Computed values

crystal; symmetry; functional; daylight through a 10 nm film [%]; width of hyperbolic range [eV]; mean interband ε2 from 800 to 2500 nm
YZr2N3; P-3m1; r2SCAN meta-GGA; 80; 0.00; 17
Ca2Au2Zn; Immm, #71; r2SCAN meta-GGA; 47; 0.00; 40
Y4NSeS2; P2/m; r2SCAN meta-GGA; 60; 0.00; 22
LiY4S5; I4/m, #87; r2SCAN meta-GGA; 85; 0.00; 12